Computed values

compound & space group & case & functional & remark & effective mass of electrons [m₀] \\
\hline
Ga$_{2}$InN$_{3}$ & I$\bar{4}$m2 & uniaxial [001] strain of -1% & LDA & - & 0.09 \\
TiSiO$_{4}$ (titanium orthosilicate) & P$\bar{3}$m1 & in the unit cell of HfSiO$_{4}$ & PBE+U & - & 1.52 \\
BiCdS$_{2}$Cl & Pnma & -2% (100) biaxial strain & PBE & - & 0.39 \\
GeMgO6Ti2 & R3, rhombohedral & -1.5% equibiaxial strain in (11-20) & PBEsol & doubtful & 2.03 \\